Calculated properties

According to MACE-MPA-0 (machine-learned potential), TiWAs (space group P6̄2m) has an incompressibility of 223 GPa. According to DFT (LDA), SrGeS₂ (space group P4/mmm) has an incompressibility of 64 GPa. At the SevenNet-0 (machine-learned potential) level, ordered Zn₀.₇₅Cd₀.₂₅GeAs₁.₅Sb₀.₅ (space group P1) shows an incompressibility of 48 GPa. According to DFT-PBEsol, Ba₂CaSb₂ (space group P3̄m1) has an incompressibility of 29 GPa.